Relaxed structures from a DFT study of Al on Hf's site next to interstitial Cu in HfO2 (P21/c)

They can include metastable forms and reference structures, such as a clean host or a free molecule. Learned potentials proposed many of the starting structures, and made any amorphous part.

A periodic cell (AlCuHf47O96, charge +2), relaxed in HSE06:
145
Lattice="-4.2463 10.3485 -5.2284 4.2463 10.3485 5.2284 11.134 -5.1742 -5.2284" pbc="T T T"
Hf 7.775 7.559 -8.937
O 6.207 6.448 -7.96
O 6.695 3.921 -7.726
O 6.685 9.128 -7.735
O 8.514 1.701 -7.037
O 3.412 6.891 -7.041
O 8.49 6.909 -7.026
Hf 5.103 2.805 -6.765
Hf -0.032 7.958 -6.765
Hf 5.126 7.985 -6.763
Hf 7.331 0.209 -6.304
Hf 2.217 5.397 -6.301
Hf 7.34 5.387 -6.325
Hf 2.164 10.479 -6.333
Hf 7.313 10.634 -6.324
O 9.045 -0.881 -6.02
O 3.922 4.303 -6.015
O 9.067 4.311 -6.038
O -1.196 9.452 -6.022
O 3.919 9.498 -6.013
O 9.017 9.494 -6.011
O 10.911 -3.84 -5.355
O 10.904 1.335 -5.359
O 5.776 11.872 -5.446
O 5.757 1.34 -5.333
O 0.645 6.517 -5.342
O 5.777 6.52 -5.337
O 10.883 6.511 -5.315
O 0.639 11.662 -5.297
O 10.887 11.682 -5.341
Cu 3.608 12.905 -5.276
O 6.241 3.847 -5.111
O 1.144 9.046 -5.118
O 6.24 9.049 -5.112
O 6.395 14.388 -4.92
O 3.015 11.375 -4.497
O 8.054 0.866 -4.379
O 8.078 6.026 -4.425
O 2.964 6.069 -4.427
O -2.178 11.22 -4.424
O 8.051 11.245 -4.436
Hf 9.801 -0.215 -4.159
Hf 9.81 15.321 -4.15
Hf 4.666 4.971 -4.143
Hf 9.792 4.956 -4.127
Hf -0.503 10.1 -4.135
Hf 4.735 10.109 -4.139
Hf 9.775 10.146 -4.136
Hf 6.878 2.41 -3.736
Hf 12.049 2.383 -3.718
Hf 6.914 7.531 -3.706
Hf 12.026 7.541 -3.689
Hf 1.768 7.552 -3.69
Hf 12.008 12.71 -3.7
Hf 6.904 12.779 -3.737
Hf 1.533 12.719 -3.593
O 3.489 13.715 -3.64
O 8.642 3.394 -3.456
O 8.616 -1.682 -3.39
O 3.512 3.456 -3.402
O -1.647 8.606 -3.415
O 8.611 8.629 -3.409
O 3.472 8.719 -3.407
O -1.625 13.806 -3.405
O 8.635 13.83 -3.398
O 10.423 1.283 -2.774
O 5.321 11.605 -2.768
O 5.412 1.246 -2.689
O 0.206 6.418 -2.741
O 5.336 6.43 -2.721
O 10.463 6.396 -2.715
O 0.113 11.566 -2.678
O 10.441 11.602 -2.721
O 5.365 16.793 -2.72
O 5.793 -1.267 -2.501
O 0.682 3.907 -2.505
O 5.831 3.907 -2.484
O 0.669 9.08 -2.497
O 5.819 9.083 -2.509
O 10.924 9.088 -2.491
O 0.657 14.244 -2.476
O 5.705 14.269 -2.46
O 10.865 3.829 -2.433
Al 9.475 2.662 -1.987
O 12.79 1.694 -1.858
O 2.494 12.04 -1.873
O 2.542 1.688 -1.82
O 7.684 6.811 -1.835
O 2.531 6.885 -1.836
O 12.776 6.868 -1.832
O 7.626 12.079 -1.822
O 2.532 17.2 -1.848
O 7.768 1.779 -1.695
Hf -0.908 2.792 -1.535
Hf 4.222 2.8 -1.519
Hf -0.911 7.968 -1.524
Hf 4.231 7.991 -1.527
Hf 9.377 7.971 -1.531
Hf 4.242 13.092 -1.508
Hf -0.963 13.167 -1.467
Hf 1.327 0.206 -1.093
Hf 11.576 5.34 -1.074
Hf 1.324 5.386 -1.11
Hf 6.451 5.397 -1.101
Hf 1.313 10.545 -1.053
Hf 6.488 10.565 -1.1
Hf 1.327 15.735 -1.074
O 3.049 14.615 -0.864
O 8.299 4.102 -0.833
O 3.052 4.297 -0.805
O 13.312 4.284 -0.797
O 3.037 9.463 -0.788
O 8.18 9.457 -0.8
O 4.913 6.491 -0.134
O 10.005 6.519 -0.107
O 4.898 11.675 -0.135
O 0.241 3.848 0.106
O 5.359 3.826 0.127
O 0.239 9.034 0.138
O 5.364 9.007 0.104
O 10.492 9.021 0.118
O 0.212 14.203 0.126
O 5.358 14.181 0.124
O 0.249 19.364 0.11
O 7.241 6.007 0.748
O 2.084 6.065 0.769
O 12.387 6.116 0.768
O 2.097 11.246 0.775
O 7.214 11.221 0.792
O 2.082 16.396 0.776
Hf 3.762 4.975 1.079
Hf 9.033 5.032 1.104
Hf 3.801 10.128 1.086
Hf 8.923 10.127 1.079
Hf 3.794 15.298 1.077
Hf 6.035 7.525 1.509
Hf 11.191 7.556 1.519
Hf 6.03 12.72 1.533
O 7.743 8.619 1.803
O 2.603 8.66 1.821
O 2.606 13.819 1.806
O 4.46 6.414 2.488
O 4.466 11.597 2.49
O 4.938 9.073 2.718
Hf 3.362 7.978 3.698

A periodic cell (AlCuHf47O96, charge +1, net moment 1 μB), relaxed in HSE06:
145
Lattice="-4.2463 10.3485 -5.2284 4.2463 10.3485 5.2284 11.134 -5.1742 -5.2284" pbc="T T T"
Hf 7.779 7.563 -8.938
O 6.209 6.45 -7.964
O 6.699 3.927 -7.733
O 6.678 9.146 -7.731
O 8.517 1.715 -7.039
O 3.41 6.89 -7.043
O 8.491 6.922 -7.033
Hf 5.106 2.81 -6.767
Hf -0.019 7.966 -6.762
Hf 5.123 7.989 -6.76
Hf 7.336 0.213 -6.315
Hf 2.217 5.396 -6.303
Hf 7.338 5.395 -6.332
Hf 2.198 10.516 -6.335
Hf 7.292 10.64 -6.303
O 9.082 4.344 -6.075
O 9.05 -0.876 -6.024
O 3.922 4.302 -6.019
O -1.195 9.46 -6.03
O 3.928 9.486 -6.014
O 9.018 9.5 -6.018
O 10.909 -3.838 -5.352
O 5.753 1.335 -5.339
O 10.897 1.339 -5.346
O 0.643 6.515 -5.341
O 5.77 6.516 -5.343
O 10.888 6.519 -5.328
O 0.644 11.67 -5.314
O 10.892 11.687 -5.347
O 5.753 11.769 -5.33
Cu 3.732 12.856 -5.251
O 6.238 3.848 -5.124
O 1.141 9.038 -5.124
O 6.245 9.034 -5.109
O 6.397 14.351 -4.932
O 8.055 0.863 -4.415
O 8.081 6.046 -4.44
O 2.961 6.059 -4.425
O -2.175 11.224 -4.426
O 2.979 11.284 -4.447
O 8.078 11.258 -4.436
Hf 9.798 4.985 -4.157
Hf 9.802 15.321 -4.153
Hf 9.793 -0.205 -4.148
Hf 4.671 4.968 -4.143
Hf -0.481 10.113 -4.143
Hf 4.723 10.115 -4.126
Hf 9.78 10.147 -4.144
Hf 6.862 2.382 -3.742
Hf 12.033 2.383 -3.708
Hf 6.908 7.539 -3.706
Hf 12.028 7.543 -3.691
Hf 1.775 7.553 -3.693
Hf 12.014 12.72 -3.704
Hf 6.897 12.762 -3.712
Hf 1.6 12.721 -3.615
O 8.607 3.429 -3.548
O 3.5 13.739 -3.53
O 8.615 -1.686 -3.397
O 3.506 3.458 -3.405
O -1.634 8.611 -3.427
O 8.613 8.64 -3.411
O 3.489 8.666 -3.406
O -1.626 13.814 -3.412
O 8.638 13.826 -3.398
O 5.375 1.242 -2.702
O 10.386 1.317 -2.744
O 0.204 6.424 -2.731
O 5.348 6.419 -2.724
O 10.46 6.411 -2.725
O 0.137 11.579 -2.695
O 5.318 11.598 -2.721
O 10.45 11.606 -2.727
O 5.359 16.785 -2.727
O 5.802 -1.262 -2.5
O 0.677 3.91 -2.498
O 5.827 3.899 -2.495
O 10.829 3.852 -2.464
O 0.678 9.086 -2.502
O 5.819 9.082 -2.501
O 10.929 9.091 -2.497
O 0.665 14.254 -2.487
O 5.742 14.265 -2.453
Al 9.373 2.746 -2.073
O 2.533 1.699 -1.815
O 7.756 1.748 -1.8
O 12.769 1.705 -1.848
O 7.68 6.84 -1.835
O 2.527 6.879 -1.825
O 12.767 6.87 -1.825
O 2.489 12.054 -1.833
O 7.637 12.07 -1.812
O 2.531 17.208 -1.842
Hf -0.912 2.791 -1.529
Hf 4.228 2.802 -1.52
Hf -0.905 7.978 -1.529
Hf 4.24 7.971 -1.526
Hf 9.375 7.978 -1.532
Hf 4.231 13.119 -1.51
Hf -0.95 13.177 -1.488
Hf 1.328 0.209 -1.093
Hf 11.557 5.337 -1.075
Hf 1.322 5.387 -1.098
Hf 6.51 5.365 -1.104
Hf 1.324 10.549 -1.065
Hf 6.473 10.567 -1.088
Hf 1.33 15.74 -1.077
O 8.325 4.165 -0.878
O 3.049 4.297 -0.802
O 13.305 4.29 -0.803
O 3.047 9.462 -0.794
O 8.176 9.46 -0.798
O 3.046 14.632 -0.83
O 4.927 6.481 -0.133
O 10.012 6.52 -0.11
O 4.891 11.679 -0.115
O 5.367 3.828 0.122
O 0.234 3.852 0.114
O 0.239 9.032 0.127
O 5.365 9.004 0.11
O 10.493 9.023 0.114
O 0.217 14.204 0.118
O 5.357 14.188 0.13
O 0.243 19.368 0.106
O 7.246 6.008 0.755
O 2.081 6.065 0.781
O 12.377 6.107 0.771
O 2.086 11.232 0.788
O 7.207 11.219 0.801
O 2.077 16.398 0.786
Hf 3.778 4.976 1.072
Hf 9.021 4.997 1.092
Hf 3.8 10.127 1.086
Hf 8.919 10.124 1.08
Hf 3.793 15.304 1.085
Hf 6.039 7.519 1.506
Hf 11.18 7.553 1.519
Hf 6.024 12.722 1.535
O 7.746 8.617 1.803
O 2.593 8.658 1.821
O 2.607 13.816 1.811
O 4.457 6.422 2.486
O 4.458 11.597 2.497
O 4.931 9.076 2.718
Hf 3.354 7.98 3.695

A periodic cell (AlCuHf47O96), relaxed in HSE06:
145
Lattice="-4.2463 10.3485 -5.2284 4.2463 10.3485 5.2284 11.134 -5.1742 -5.2284" pbc="T T T"
Hf 7.784 7.562 -8.938
O 6.211 6.452 -7.965
O 6.704 3.931 -7.739
O 6.678 9.149 -7.726
O 8.525 1.721 -7.045
O 3.406 6.892 -7.04
O 8.505 6.918 -7.045
Hf 5.113 2.811 -6.769
Hf -0.005 7.973 -6.759
Hf 5.121 7.99 -6.755
Hf 7.341 0.213 -6.326
Hf 2.214 5.393 -6.31
Hf 7.339 5.4 -6.337
Hf 2.236 10.568 -6.341
Hf 7.303 10.624 -6.292
O 9.085 4.351 -6.087
O 9.051 -0.877 -6.022
O 3.918 4.297 -6.026
O -1.195 9.463 -6.035
O 3.944 9.49 -6.01
O 9.033 9.49 -6.024
O 5.75 1.327 -5.353
O 10.901 11.687 -5.354
O 10.91 -3.839 -5.347
O 10.886 1.343 -5.331
O 0.64 6.507 -5.341
O 5.764 6.506 -5.348
O 10.896 6.516 -5.345
O 0.655 11.679 -5.345
O 5.801 11.677 -5.245
O 6.231 3.848 -5.14
O 1.132 9.022 -5.124
O 6.25 9.009 -5.105
Cu 4.11 12.735 -5.098
O 6.41 14.329 -4.942
O 8.085 6.06 -4.454
O 8.057 0.866 -4.449
O 2.954 6.048 -4.426
O -2.166 11.228 -4.432
O 2.927 11.188 -4.389
O 8.117 11.264 -4.436
Hf 9.8 4.991 -4.169
Hf -0.454 10.127 -4.151
Hf 9.799 15.321 -4.155
Hf 9.784 -0.194 -4.134
Hf 4.67 4.964 -4.147
Hf 4.706 10.1 -4.105
Hf 9.794 10.14 -4.149
Hf 6.846 2.361 -3.751
Hf 12.004 2.382 -3.69
Hf 1.774 7.548 -3.696
Hf 6.906 7.536 -3.704
Hf 12.031 7.54 -3.695
Hf 1.694 12.729 -3.668
Hf 6.904 12.747 -3.691
Hf 12.025 12.728 -3.708
O 8.572 3.458 -3.582
O 8.611 -1.685 -3.395
O 3.493 3.461 -3.411
O -1.624 8.624 -3.431
O 3.504 8.609 -3.407
O 8.614 8.644 -3.411
O -1.631 13.82 -3.417
O 3.466 13.821 -3.417
O 8.643 13.823 -3.397
O 5.333 1.246 -2.726
O 10.353 1.337 -2.71
O 0.201 6.428 -2.722
O 5.352 6.411 -2.728
O 10.459 6.419 -2.738
O 0.173 11.597 -2.723
O 5.31 11.591 -2.687
O 10.464 11.608 -2.733
O 5.356 16.774 -2.734
O 5.811 -1.251 -2.497
O 0.671 3.911 -2.488
O 5.814 3.896 -2.513
O 10.792 3.866 -2.473
O 0.685 9.09 -2.502
O 5.816 9.078 -2.491
O 10.933 9.088 -2.503
O 0.67 14.266 -2.501
O 5.768 14.253 -2.451
Al 9.264 2.81 -2.071
O 7.714 1.722 -1.886
O 2.524 1.706 -1.813
O 12.762 1.704 -1.841
O 2.52 6.873 -1.814
O 7.676 6.854 -1.838
O 12.765 6.865 -1.824
O 2.498 12.064 -1.816
O 7.647 12.058 -1.808
O 2.536 17.209 -1.84
Hf -0.916 2.79 -1.522
Hf 4.23 2.806 -1.527
Hf 4.243 7.948 -1.52
Hf -0.9 7.986 -1.531
Hf 9.371 7.978 -1.533
Hf 4.226 13.141 -1.498
Hf -0.922 13.174 -1.514
Hf 1.332 0.209 -1.092
Hf 6.543 5.334 -1.106
Hf 11.544 5.333 -1.078
Hf 1.319 5.388 -1.082
Hf 1.337 10.559 -1.083
Hf 6.462 10.565 -1.077
Hf 1.335 15.739 -1.084
O 8.313 4.203 -0.902
O 3.04 4.296 -0.799
O 13.302 4.291 -0.803
O 3.055 9.46 -0.8
O 8.171 9.457 -0.796
O 3.039 14.636 -0.788
O 4.925 6.478 -0.128
O 10.019 6.52 -0.117
O 4.887 11.677 -0.096
O 5.365 3.838 0.109
O 0.225 3.854 0.124
O 0.238 9.031 0.125
O 5.366 9 0.117
O 10.493 9.022 0.111
O 0.23 14.198 0.111
O 5.355 14.191 0.136
O 0.241 19.37 0.103
O 7.251 6.02 0.75
O 2.071 6.066 0.795
O 12.375 6.105 0.774
O 2.084 11.227 0.788
O 7.202 11.217 0.806
O 2.077 16.403 0.793
Hf 3.787 4.975 1.071
Hf 9 4.959 1.072
Hf 3.795 10.123 1.088
Hf 8.917 10.12 1.082
Hf 3.79 15.306 1.096
Hf 6.043 7.513 1.505
Hf 11.169 7.549 1.519
Hf 6.017 12.719 1.54
O 7.748 8.618 1.808
O 2.576 8.659 1.826
O 2.604 13.815 1.822
O 4.455 6.43 2.484
O 4.45 11.594 2.505
O 4.925 9.077 2.718
Hf 3.35 7.979 3.692

A periodic cell (AlCuHf47O96, charge +2), relaxed in DD-r2SCAN (22% exact exchange):
145
Lattice="-4.2408 10.328 -5.2028 4.2408 10.328 5.2028 11.0645 -5.164 -5.2028" pbc="T T T"
Hf 7.709 7.551 -8.892
O 6.147 6.435 -7.915
O 6.646 3.918 -7.693
O 6.636 9.117 -7.7
O 8.438 1.722 -6.982
O 3.361 6.899 -6.987
O 8.411 6.921 -6.971
Hf 5.059 2.8 -6.73
Hf -0.048 7.943 -6.728
Hf 5.083 7.969 -6.728
Hf 7.277 0.208 -6.273
Hf 2.186 5.386 -6.268
Hf 7.284 5.376 -6.294
Hf 2.138 10.461 -6.304
Hf 7.254 10.614 -6.29
O 8.998 -0.856 -6.005
O 3.899 4.316 -6
O 9.02 4.328 -6.029
O -1.193 9.457 -6.008
O 3.895 9.498 -5.998
O 8.969 9.5 -5.998
O 5.717 11.835 -5.395
O 10.835 -3.828 -5.321
O 5.707 1.34 -5.301
O 10.829 1.338 -5.324
O 0.62 6.509 -5.309
O 5.725 6.511 -5.305
O 10.809 6.504 -5.283
O 0.616 11.643 -5.266
O 10.812 11.663 -5.308
Cu 3.58 12.878 -5.248
O 6.201 3.84 -5.092
O 1.13 9.03 -5.094
O 6.202 9.028 -5.092
O 6.35 14.351 -4.903
O 2.985 11.355 -4.47
O 2.924 6.042 -4.386
O 8.012 5.999 -4.389
O -2.195 11.181 -4.382
O 7.985 11.206 -4.394
O 7.989 0.85 -4.341
Hf 9.742 -0.206 -4.134
Hf 4.633 4.967 -4.12
Hf 9.733 4.957 -4.108
Hf -0.511 10.086 -4.112
Hf 4.707 10.1 -4.121
Hf 9.715 10.132 -4.114
Hf 9.751 15.295 -4.128
Hf 6.83 2.408 -3.72
Hf 11.976 2.384 -3.695
Hf 1.749 7.545 -3.67
Hf 6.868 7.521 -3.688
Hf 11.956 7.534 -3.669
Hf 11.938 12.692 -3.68
Hf 6.856 12.757 -3.713
Hf 1.515 12.699 -3.573
O 3.47 13.681 -3.62
O 8.594 3.381 -3.462
O 8.578 -1.695 -3.389
O 3.5 3.432 -3.401
O -1.632 8.571 -3.415
O 8.573 8.595 -3.408
O 3.455 8.693 -3.402
O -1.611 13.76 -3.406
O 8.595 13.785 -3.397
O 5.369 1.246 -2.671
O 10.354 1.287 -2.748
O 0.191 6.409 -2.719
O 5.296 6.418 -2.701
O 10.399 6.386 -2.697
O 0.1 11.546 -2.659
O 5.28 11.582 -2.74
O 10.376 11.58 -2.702
O 5.325 16.759 -2.7
O 5.764 -1.26 -2.493
O 0.678 3.906 -2.495
O 5.802 3.903 -2.475
O 0.665 9.069 -2.487
O 5.792 9.069 -2.5
O 10.869 9.076 -2.482
O 0.65 14.224 -2.465
O 10.802 3.828 -2.426
O 5.679 14.242 -2.449
Al 9.411 2.672 -1.988
O 2.51 1.709 -1.791
O 12.708 1.714 -1.828
O 7.633 6.81 -1.811
O 2.502 6.893 -1.807
O 12.694 6.879 -1.802
O 2.467 12.032 -1.848
O 7.57 12.076 -1.791
O 2.502 17.187 -1.82
O 7.72 1.786 -1.686
Hf -0.905 2.787 -1.524
Hf 4.199 2.793 -1.509
Hf -0.909 7.952 -1.514
Hf 4.208 7.976 -1.519
Hf 9.329 7.954 -1.522
Hf -0.963 13.142 -1.457
Hf 4.217 13.069 -1.496
Hf 1.315 0.206 -1.086
Hf 11.516 5.33 -1.069
Hf 1.314 5.376 -1.101
Hf 6.416 5.383 -1.093
Hf 6.449 10.543 -1.091
Hf 1.315 15.704 -1.066
Hf 1.302 10.523 -1.046
O 3.042 14.606 -0.869
O 8.262 4.087 -0.835
O 3.051 4.312 -0.816
O 13.258 4.299 -0.81
O 3.034 9.466 -0.796
O 8.15 9.457 -0.811
O 4.885 6.481 -0.127
O 9.95 6.507 -0.102
O 4.867 11.657 -0.123
O 0.246 3.842 0.103
O 5.342 3.818 0.124
O 0.243 9.016 0.135
O 5.345 8.99 0.101
O 10.447 9.002 0.115
O 0.217 14.176 0.123
O 5.338 14.156 0.121
O 0.254 19.326 0.106
O 2.062 6.035 0.788
O 7.199 5.979 0.759
O 12.315 6.087 0.783
O 2.076 11.209 0.792
O 7.167 11.182 0.809
O 2.061 16.348 0.792
Hf 3.75 4.971 1.076
Hf 8.992 5.022 1.103
Hf 3.788 10.114 1.084
Hf 8.883 10.112 1.076
Hf 3.78 15.276 1.076
Hf 6.01 7.516 1.503
Hf 11.138 7.546 1.513
Hf 6.003 12.701 1.527
O 2.609 8.626 1.798
O 7.725 8.585 1.779
O 2.613 13.776 1.784
O 4.439 6.404 2.482
O 4.444 11.576 2.487
O 4.929 9.06 2.701
Hf 3.358 7.962 3.682

A periodic cell (AlCuHf47O96, charge +1, net moment 1 μB), relaxed in DD-r2SCAN (22% exact exchange):
145
Lattice="-4.2408 10.328 -5.2028 4.2408 10.328 5.2028 11.0645 -5.164 -5.2028" pbc="T T T"
Hf 7.713 7.552 -8.892
O 6.149 6.436 -7.918
O 6.649 3.922 -7.699
O 6.63 9.13 -7.697
O 8.44 1.734 -6.984
O 3.359 6.896 -6.989
O 8.414 6.929 -6.978
Hf 5.063 2.802 -6.731
Hf -0.036 7.949 -6.726
Hf 5.08 7.97 -6.724
Hf 7.28 0.21 -6.284
Hf 2.187 5.383 -6.27
Hf 7.282 5.381 -6.3
Hf 2.17 10.496 -6.305
Hf 7.235 10.618 -6.272
O 9.034 4.356 -6.062
O 9.003 -0.853 -6.011
O 3.899 4.313 -6.004
O -1.193 9.462 -6.014
O 3.903 9.484 -5.997
O 8.969 9.502 -6.004
O 10.834 -3.828 -5.318
O 5.703 1.334 -5.308
O 10.823 1.34 -5.313
O 0.618 6.505 -5.307
O 5.72 6.506 -5.31
O 10.814 6.509 -5.296
O 0.621 11.649 -5.282
O 10.816 11.667 -5.314
O 5.698 11.752 -5.3
Cu 3.703 12.827 -5.221
O 6.198 3.839 -5.103
O 1.127 9.02 -5.099
O 6.205 9.016 -5.087
O 6.353 14.318 -4.913
O 7.99 0.844 -4.378
O 2.921 6.03 -4.383
O 8.014 6.015 -4.4
O -2.191 11.183 -4.384
O 8.008 11.216 -4.395
O 2.948 11.26 -4.417
Hf 9.735 -0.199 -4.126
Hf 4.638 4.962 -4.12
Hf 9.739 4.979 -4.135
Hf -0.489 10.097 -4.119
Hf 4.689 10.099 -4.105
Hf 9.72 10.131 -4.122
Hf 9.744 15.294 -4.13
Hf 6.817 2.379 -3.724
Hf 11.962 2.381 -3.688
Hf 1.754 7.543 -3.673
Hf 6.862 7.527 -3.687
Hf 11.957 7.534 -3.672
Hf 6.851 12.741 -3.691
Hf 11.943 12.7 -3.684
Hf 1.581 12.699 -3.594
O 8.567 3.407 -3.547
O 3.48 13.704 -3.513
O 8.577 -1.7 -3.395
O 3.493 3.432 -3.404
O -1.622 8.575 -3.425
O 3.473 8.636 -3.401
O 8.574 8.603 -3.41
O -1.614 13.766 -3.411
O 8.598 13.78 -3.397
O 5.334 1.241 -2.683
O 10.322 1.314 -2.724
O 0.189 6.412 -2.71
O 5.308 6.405 -2.704
O 10.395 6.397 -2.706
O 0.124 11.556 -2.675
O 5.277 11.574 -2.702
O 10.385 11.582 -2.707
O 5.319 16.75 -2.706
O 5.773 -1.256 -2.492
O 10.771 3.846 -2.454
O 0.673 3.906 -2.488
O 5.798 3.893 -2.486
O 0.673 9.072 -2.491
O 5.79 9.066 -2.491
O 10.873 9.076 -2.489
O 0.657 14.232 -2.475
O 5.714 14.238 -2.443
Al 9.319 2.743 -2.064
O 2.501 1.716 -1.786
O 12.69 1.721 -1.819
O 7.707 1.755 -1.785
O 7.627 6.84 -1.809
O 2.497 6.885 -1.796
O 12.686 6.877 -1.797
O 2.461 12.046 -1.807
O 7.58 12.065 -1.783
O 2.502 17.194 -1.814
Hf -0.91 2.783 -1.519
Hf 4.204 2.794 -1.51
Hf -0.904 7.96 -1.518
Hf 4.217 7.952 -1.515
Hf 9.327 7.959 -1.522
Hf -0.95 13.15 -1.477
Hf 4.207 13.093 -1.499
Hf 1.317 0.206 -1.086
Hf 6.476 5.349 -1.096
Hf 11.496 5.325 -1.07
Hf 1.312 5.375 -1.09
Hf 1.313 10.526 -1.057
Hf 6.436 10.544 -1.081
Hf 1.318 15.707 -1.069
O 8.285 4.153 -0.879
O 3.046 4.309 -0.813
O 13.251 4.301 -0.815
O 3.043 9.463 -0.803
O 8.146 9.46 -0.809
O 3.04 14.621 -0.836
O 4.898 6.47 -0.125
O 9.957 6.508 -0.104
O 4.861 11.658 -0.107
O 0.239 3.843 0.11
O 5.349 3.819 0.12
O 0.243 9.013 0.125
O 5.346 8.984 0.107
O 10.448 9.003 0.11
O 0.221 14.175 0.116
O 5.338 14.16 0.127
O 0.249 19.329 0.102
O 2.059 6.034 0.797
O 7.204 5.98 0.768
O 12.306 6.078 0.786
O 2.065 11.192 0.804
O 7.16 11.178 0.817
O 2.055 16.348 0.803
Hf 3.765 4.97 1.07
Hf 8.979 4.988 1.092
Hf 3.786 10.112 1.084
Hf 8.88 10.108 1.078
Hf 3.779 15.278 1.083
Hf 6.013 7.508 1.501
Hf 11.127 7.542 1.513
Hf 5.997 12.701 1.529
O 2.6 8.622 1.797
O 7.728 8.582 1.781
O 2.613 13.77 1.788
O 4.436 6.41 2.481
O 4.437 11.574 2.493
O 4.923 9.062 2.701
Hf 3.351 7.962 3.679

A periodic cell (AlCuHf47O96), relaxed in DD-r2SCAN (22% exact exchange):
145
Lattice="-4.2408 10.328 -5.2028 4.2408 10.328 5.2028 11.0645 -5.164 -5.2028" pbc="T T T"
Hf 7.716 7.552 -8.891
O 6.148 6.438 -7.918
O 6.652 3.926 -7.704
O 6.628 9.134 -7.691
O 8.446 1.74 -6.988
O 3.353 6.898 -6.985
O 8.425 6.926 -6.989
Hf 5.067 2.804 -6.733
Hf -0.024 7.956 -6.723
Hf 5.076 7.972 -6.719
Hf 7.284 0.211 -6.293
Hf 2.181 5.38 -6.276
Hf 7.281 5.387 -6.304
Hf 2.204 10.546 -6.307
Hf 7.244 10.602 -6.26
O 9.035 4.364 -6.073
O 9.003 -0.853 -6.008
O 3.894 4.309 -6.011
O -1.194 9.465 -6.019
O 3.917 9.49 -5.993
O 8.983 9.492 -6.008
O 10.833 -3.828 -5.313
O 5.697 1.327 -5.319
O 10.81 1.344 -5.297
O 0.613 6.498 -5.307
O 5.712 6.496 -5.314
O 10.819 6.507 -5.311
O 0.628 11.66 -5.311
O 10.825 11.667 -5.32
O 5.749 11.657 -5.217
O 6.19 3.84 -5.117
O 1.117 9.004 -5.1
O 6.209 8.991 -5.082
Cu 4.066 12.709 -5.07
O 6.363 14.295 -4.924
O 7.989 0.845 -4.407
O 2.911 6.017 -4.384
O 8.016 6.028 -4.412
O -2.184 11.188 -4.389
O 2.891 11.158 -4.353
O 8.048 11.222 -4.393
Hf 9.724 -0.188 -4.109
Hf 4.636 4.959 -4.123
Hf 9.739 4.986 -4.146
Hf -0.465 10.111 -4.127
Hf 4.67 10.085 -4.083
Hf 9.734 10.124 -4.126
Hf 9.739 15.295 -4.132
Hf 6.8 2.36 -3.73
Hf 11.931 2.382 -3.668
Hf 1.751 7.538 -3.676
Hf 6.859 7.526 -3.684
Hf 11.959 7.53 -3.675
Hf 6.857 12.724 -3.672
Hf 11.952 12.707 -3.687
O 8.533 3.432 -3.58
Hf 1.67 12.707 -3.646
O 8.571 -1.699 -3.392
O 3.479 3.436 -3.409
O -1.614 8.589 -3.428
O 3.489 8.576 -3.404
O 8.575 8.608 -3.41
O -1.621 13.773 -3.416
O 3.445 13.782 -3.407
O 8.601 13.778 -3.395
O 5.293 1.244 -2.703
O 10.287 1.334 -2.689
O 0.184 6.416 -2.7
O 5.31 6.397 -2.707
O 10.393 6.406 -2.717
O 0.156 11.574 -2.701
O 5.268 11.569 -2.669
O 10.396 11.584 -2.712
O 5.313 16.739 -2.714
O 5.78 -1.245 -2.487
O 0.666 3.907 -2.478
O 5.783 3.891 -2.502
O 10.735 3.861 -2.462
O 0.679 9.076 -2.492
O 5.785 9.063 -2.481
O 10.877 9.074 -2.493
O 0.662 14.243 -2.489
O 5.735 14.227 -2.442
Al 9.21 2.81 -2.058
O 7.663 1.737 -1.859
O 2.491 1.723 -1.784
O 12.682 1.721 -1.813
O 2.487 6.881 -1.784
O 7.619 6.858 -1.809
O 12.682 6.873 -1.795
O 2.466 12.059 -1.787
O 7.588 12.054 -1.779
O 2.504 17.195 -1.812
Hf -0.915 2.783 -1.511
Hf 4.205 2.799 -1.516
Hf 4.219 7.931 -1.509
Hf -0.901 7.969 -1.519
Hf 9.321 7.96 -1.523
Hf -0.923 13.146 -1.503
Hf 4.199 13.114 -1.486
Hf 1.319 0.207 -1.084
Hf 6.507 5.321 -1.098
Hf 11.483 5.322 -1.072
Hf 1.306 5.376 -1.074
Hf 1.324 10.536 -1.075
Hf 6.423 10.542 -1.07
Hf 1.321 15.706 -1.075
O 8.276 4.201 -0.91
O 3.035 4.308 -0.809
O 13.246 4.303 -0.814
O 3.05 9.463 -0.811
O 8.14 9.459 -0.806
O 3.033 14.627 -0.796
O 4.894 6.468 -0.119
O 9.962 6.508 -0.11
O 4.855 11.658 -0.088
O 0.229 3.846 0.121
O 5.344 3.83 0.107
O 0.241 9.013 0.123
O 5.345 8.982 0.114
O 10.446 9.003 0.108
O 0.234 14.169 0.109
O 5.335 14.163 0.134
O 0.245 19.331 0.1
O 2.047 6.036 0.811
O 7.206 5.992 0.763
O 12.302 6.077 0.79
O 2.061 11.187 0.804
O 7.154 11.176 0.822
O 2.053 16.352 0.811
Hf 3.771 4.97 1.069
Hf 8.958 4.951 1.071
Hf 3.78 10.107 1.086
Hf 8.877 10.105 1.081
Hf 3.774 15.281 1.095
Hf 6.016 7.503 1.5
Hf 11.115 7.539 1.514
Hf 5.989 12.699 1.534
O 2.582 8.624 1.802
O 7.728 8.583 1.785
O 2.61 13.769 1.799
O 4.433 6.418 2.48
O 4.428 11.571 2.5
O 4.915 9.062 2.702
Hf 3.346 7.961 3.677
